First-principles data

formula & space group & system & method & result \\
\hline
YIrSn & Pnma & (001) surface, 4.0 Å film & SevenNet-l3i5 (machine-learned potential) & surface energy γ 0.9 J m⁻² \\
Fe2PdMn3Ni9 & Imm2 & - & DFT-PBEsol & density 8.981 g/cm3; ⟨dNN⟩ 2.463 Å; length of lattice vector a 3.442 Å; lattice parameter b 7.707 Å; unit-cell edge length c 12.70 Å; mean interatomic distance between iron and its 12 nearest neighbouring atoms 2.504 Å \\